SrRh2Cu3 [P6/mmm, no. 191]
functional: r2SCAN
E_f: -0.06 eV per atom

La2Co2O3Se2 [I4/mmm, no. 139]
functional: r2SCAN
E_f: -2.18 eV per atom

WReP [F-43m, no. 216]
functional: rev-vdW-DF2
E_f: 0.18 eV per atom

V5Ge2Si [I4/mcm, no. 140], no spin
functional: r2SCAN
E_f: -0.51 eV per atom